Computed values

tetrahydrofuran adsorbed on α-cristobalite SiO2(101) with 4.9 single silanols per nm² (coverage 0.61 per nm², intact) was studied in rev-vdW-DF2//r2SCAN+rVV10 (remark: the same calculation in r2SCAN+rVV10 missed its lab check), where its adsorption energy (negative if bound) equals -0.77 eV.
Within DD-r2SCAN, a Co atom occupying a Ga lattice site (Co_{Ga}) in IGZO (InGaZnO₄) [P2/m] (with its cations ordered, net spin 3 μB at charge +1 and 4 μB at charge 0) (remark: the spin is unsure; such values missed their lab check) is found to have an effective phonon energy (charge +1, along the +1/0 configuration coordinate) of 38 meV, a relaxation energy (charge 0, from the geometry of charge +1) of 1.00 eV, a Huang Rhys factor (charge 0, from the geometry of charge +1) of 22, an effective phonon energy (charge 0, along the +1/0 configuration coordinate) of 41 meV and an emission width at 0 K (electron capture at charge +1) of 0.55 eV.
The vacancy-Al pair (Va_{O}–Al_{Hf}) in polar orthorhombic hafnium oxide [Pca2₁] (in its lowest form at each charge) was studied in DD-r2SCAN (remark: not checked against measurements), where its relaxation volume (charge 0) equals -7.2 Å³.
Within rev-vdW-DF2, an ordered monolayer of the carboxylic acid C13H10O2 (R-COOH → RCOO* + ½ H2, R = biphenyl-4-yl) on clean Cu(111) (3.64 molecules per nm², 1 per cell) is found to have a mean number of bonds to the surface of 2 per molecule and a mean bond length from the molecule's O to the surface's Cu of 2.01 Å.
Within r2SCAN+rVV10//rev-vdW-DF2, MoOCl₄* → MoCl₄* + O* on Mo(110) precovered with 10.7 O/nm² (1.12 nm² cell) (remark: the same calculation in rev-vdW-DF2 missed its lab check on clean surfaces' barriers; the layer has a lower arrangement that the search missed; the barrier may be far too high, as the path may not begin at the reactant's lowest pose; the layer rearranges into a higher form than its reference, and a lower one may exist) is found to have an energy of the transition state relative to the gas-phase reactant of -2.71 eV and an energy of the transition state less that on the clean surface, both relative to the gas of 3.90 eV.
a 2-atom Ru cluster on bare α-Al2O3(0001) (lowest form found, unreacted with the surface) was studied in r2SCAN+rVV10 (remark: this method missed its lab check; the flat form isn't level), where its binding energy per atom against isolated adatoms (positive if bound) equals 1.20 eV, its energy to detach one atom as an isolated adatom equals 2.40 eV, its energy per atom relative to the bulk metal equals 3.63 eV and its binding energy per atom against free atoms (positive if bound) equals 3.04 eV.
the W monomer on a monolayer of Pd strained pseudomorphically to Ru(0001) was studied in r2SCAN+rVV10 (remark: functionals disagree on its spin; the added element's arrangement is assumed), where its distance to the nearest Pd atom (at the easiest hop's saddle) equals 2.38 Å, its height above the clean surface's outermost atom (at the easiest hop's saddle) equals 1.84 Å, its Bader charge (at the easiest hop's saddle) equals 0.67 e and its magnitude of its Hirshfeld spin moment (at the easiest hop's saddle) equals 2.34 μB.
Within HSE06 at r2SCAN's lattice, the Se-B pair (Se_{Si}–B_{Si}) in diamond cubic silicon (charge +1, C3v symmetry, local vibrational mode: the only one, 2-fold degenerate) is found to have a harmonic wavenumber (64-site cell) of 666 cm-1.
O⁺ fragment ion production via e⁻ + IrO₂H₂ → Ir(O)H₂ + O⁺ + 2e⁻ in the gas phase was studied in PBE0-D3(BJ)//ωB97X-D3(BJ) (remark: not checked against measurements), where its thermochemical threshold energy at 0 K equals 18.57 eV.